Simulation summary

HSE06+D3 gives tolbachite (CuCl2) a calculated band gap of 2.86 eV.
BLYP predicts that LiF [Fm-3m] has a bulk modulus of 66 GPa. As measured, it has a bulk modulus of 66.5 GPa (powder, equation-of-state fit, energy-dispersive X-ray diffraction).
GLLB-SC predicts that monoclinic In4P6S18 [P21/c] (r2SCAN+rVV10 optimized structure) has a calculated least direct gap of 2.98 eV.
HSEsol gives cryolite-type YK3F6 [P21/c] (remark: the highest of several in any direction) a LO phonon at Γ of 478 cm⁻¹.
MS2 gives orthorhombic In2Ba2Se5 [Pbca] a formation energy of -1.34 eV per atom.
DFT (PBEsol) gives skutterudite Fe4CeP12 a bulk modulus of 178 GPa. Experimentally, it has a bulk modulus of 162 GPa (filled skutterudite, high-pressure X-ray diffraction).
PBE+D3 gives rock-salt EuSe [Fm-3m] a formation energy of -2.10 eV per atom. As measured, it has a formation enthalpy of -450.4 kJ/mol (298.15 K, derived from mean atomisation enthalpy, Knudsen effusion mass spectrometry).
DFT (PBEsol) gives B4C [Cm] a calculated band gap of 2.83 eV. In the lab, B4C (icosahedral, R-3m) shows a band gap of 2.0 eV.